First-principles data

[r²SCAN] Ba4Tl3InAs4 (Cm): ⟨dNN⟩ (As site, 7-fold coordination) = 3.179 Å